Simulation summary

## K₆Hg₃O (C2/m), P = 3 GPa
DFT-LDA results
atomic volume: 26.9 Å³/atom

## KAgO₂ (Cmcm)
GGA-PBEsol results
enthalpy of formation: -0.73 eV/atom

## BeZn₂Te₃ (Cmc2₁)
r2SCAN meta-GGA results
enthalpy of formation: -0.52 eV/atom

## InGaCdO₄ (Imma)
r2SCAN meta-GGA results
enthalpy of formation: -1.76 eV/atom